First-principles data

formula, space group, case, functional, remark, result
bixbyite In2O3, -, fluorine–fluorine defect pair (F_i–F_i), DFT-HSE06, F_i–F_i(+1) can rearrange into a lower defect; F_i–F_i can rearrange into a lower defect; F_i(+1) can rearrange into a lower defect; F_i can rearrange into a lower defect, association energy (isolated defects minus complex) for Fermi level at the host's own trapped hole's level -0.01 eV
La2GaN3, "C2/c, #15", "lanthanum interstitial (La_i), equilibrated with the crystal's decomposition phases", r2SCAN with HSE06 band edges, further charges may be stable, formation energy ΔE_f with the Fermi level at the center of the bandgap 4.81 eV
MgCrO4(001) surface, "C2/m, #12", "outermost layer O, subsurface Cr, from the bulk band edges", DFT-r2SCAN, -, electron affinity (EA) 5.63 eV
Ti4Ni2O, "Fd-3m, #227", Al as a dilute alloying solute, DFT-r2SCAN, it replaces Ti, solution energy referenced to the solute chemical potential at saturation 0.10 eV; volume change -4.1 Å³ per solute atom
LiTlNd2Mo4O16, C2/c, "Mg on Nd's site, in the growth that favours it most", r2SCAN with HSE06 band edges, further charges may be stable, "defect formation energy ΔH_D,q (q = 0, E_F = E_V) 1.77 eV; defect formation energy ΔH_D,q (q = -1, E_F = E_V) 2.79 eV"
C14H20CuN4O12Zn(-111) surface, "P-1, #2", "outermost layer H, subsurface H, O, H2O2, H and C2H, from the bulk band edges", DFT-HSE06, -, electron affinity (EA) 3.10 eV
ScNi5, P6/mmm, "(10-11) surface, ending in half a plane of Ni over Ni and ScNi2", DFT-r2SCAN, -, local magnetic moment of the topmost Ni atoms 0.79 μB
Li2U3O7(PO4)2(103) surface, "I4_1/amd, #141", "outermost layer O, subsurface Li, UO3 (out of U2O5), O, P, O, UO2 (out of U2O5), O, OP and UO4", DFT-r2SCAN, -, "O surface-atom displacement along the outward normal, referenced to the slab center 0.02 Å"